Calculated properties

## Sc3RhNi2Sn3 intermetallic in #189
BEEF-vdW results
remark: doubtful: it includes the strain energy of another functional's geometry
formation energy from the elements: -0.67 eV per atom

## ZrTiO4 in P2/c
DFT (r2SCAN) results
formation energy from the elements: -3.58 eV per atom
observed: ZrTiO4 (Pbcn): formation enthalpy = -2024.1 kJ/mol (298 K)

## indium gallium aluminum antimonide (In4GaAlSb6) in #156
SCAN+rVV10 results
formation energy from the elements: -0.14 eV per atom

## MnSO4 in Cmcm
DFT (LDA) results
remark: doubtful: it includes the strain energy of another functional's geometry
formation energy from the elements: -1.69 eV per atom
observed: formation enthalpy = -1065.2 kJ/mol (orthorhombic)

## tungsten silicide (WSi2) in #63
DFT (LDA) results
remark: doubtful: it includes the strain energy of another functional's geometry
formation energy from the elements: -0.15 eV per atom
observed: WSi2 (I4/mmm): formation enthalpy = -94.1 kJ/mol (298 K)

## Sr3Bi2O in Cmcm
DFT (PBEsol) results
formation energy from the elements: -1.50 eV per atom

## tungsten rhenium telluride (WReTe4) in #2, 2D sheet, 1L nanosheet
DFT (LDA) results
remark: doubtful: it includes the strain energy of another functional's geometry
formation energy from the elements: 0.10 eV per atom

## Mg3Gd intermetallic in #225
hybrid DFT (HSE06) results
remark: not the ground state; doubtful: it includes the strain energy of another functional's geometry
formation energy from the elements: -0.08 eV per atom

## Rb2SrZn2SeS3 in #8
revTPSS results
remark: doubtful: it includes the strain energy of another functional's geometry
formation energy from the elements: -1.26 eV per atom

## Nb5Cr intermetallic in #65
DFT (PBEsol) results
formation energy from the elements: 0.06 eV per atom

## hafnium zirconium niobium nitride (Hf2Zr2Nb3N7) in #12
r²SCAN+SOC results
remark: doubtful: it includes the strain energy of another functional's geometry
formation energy from the elements: -1.59 eV per atom

## Y8Ni4Al3Ga in I4/mmm
DFT (r2SCAN) results
formation energy from the elements: -0.43 eV per atom

## Ge2Si2C in #8
hybrid DFT (HSE06) results
remark: doubtful: it includes the strain energy of another functional's geometry
formation energy from the elements: 0.29 eV per atom

## ZnCd3Hg6S4Te6 in #6
DFT (PBEsol) results
formation energy from the elements: -0.27 eV per atom

## Sb4As2TeS3 in #8
PET-OMAD-S (machine-learned potential) results
remark: doubtful: it includes the strain energy of another functional's geometry
formation energy from the elements: -0.14 eV per atom

## Au3Ag7 intermetallic in #12
hybrid DFT (HSE06) results
remark: doubtful: it includes the strain energy of another functional's geometry
formation energy from the elements: -0.03 eV per atom

## La2Ir3Ni intermetallic in #166
vdW-DF-C09 results
remark: doubtful: it includes the strain energy of another functional's geometry
formation energy from the elements: -0.65 eV per atom

## La2Sc2HfZrPt4 in #21
DFT (PBEsol) results
formation energy from the elements: -0.94 eV per atom

## HfCoSi in Pnma
vdW-DF-C09 results
remark: doubtful: it includes the strain energy of another functional's geometry
formation energy from the elements: -0.91 eV per atom

## Mo5Cr4 intermetallic in #139
r²SCAN+rVV10 results
formation energy from the elements: 0.21 eV per atom

## zirconium platinum silicide (ZrPt2Si2) in #129
PET-OMat-S (machine-learned potential) results
formation energy from the elements: -0.90 eV per atom

## copper silver antimonide (Cu3AgSb4) in #8
RPA@r²SCAN results
remark: doubtful: it includes the strain energy of another functional's geometry
formation energy from the elements: 0.13 eV per atom

## barium nickel antimonide (BaNiSb) in #198
MACE-MPA-0 (machine-learned potential) results
formation energy from the elements: -0.63 eV per atom

## Y3PtIn3Sn2 in P-62m
DFT (r2SCAN) results
formation energy from the elements: -0.80 eV per atom

## SnGeSeTe in #160
DFT (r2SCAN) results
formation energy from the elements: -0.21 eV per atom

## Ta3Ni4 intermetallic in #139
r²SCAN+rVV10 results
remark: doubtful: it includes the strain energy of another functional's geometry
formation energy from the elements: -0.27 eV per atom

## Ni2PTe2 in #194, 2D sheet, 1L nanosheet
r²SCAN+D3(BJ) results
formation energy from the elements: -0.21 eV per atom

## zirconium titanium selenide (Zr2TiSe6) in #12
MS-B86bl results
remark: doubtful: it includes the strain energy of another functional's geometry
formation energy from the elements: -1.25 eV per atom

## Zn2PCl in #122
PBEsol+D3(BJ) results
formation energy from the elements: -0.46 eV per atom

## FeCo2SiGe in #51
OFR2 results
remark: doubtful: it includes the strain energy of another functional's geometry
formation energy from the elements: -0.26 eV per atom

## lithium zinc nitride (Li4ZnN2) in #166
DFT (r2SCAN) results
formation energy from the elements: -0.53 eV per atom

## magnesium nitride (Mg3N2) in #194
DFT (r2SCAN) results
formation energy from the elements: -0.85 eV per atom
observed: Mg3N2 (Ia-3): formation enthalpy = -110.7 kcal/mol (from heat of explosion of lead azide-metal powder mixtures, explosion calorimetry)